First-principles data

| compound | symmetry | case | theory | remark | result |
|---|---|---|---|---|---|
| calcite-type MgCO3 | - | Mg_i | r²SCAN with HSE06 band edges | further charges may be stable | no. of unpaired electrons for defect charge +2 0.00; no. of unpaired electrons for defect charge +1 1; no. of unpaired electrons for defect charge 0 0.00 |
| LiBeN | P21/c | Cu on Be's site | r²SCAN with HSE06 band edges | - | no. of unpaired electrons for defect charge 0 1; no. of unpaired electrons for defect charge -1 0.00 |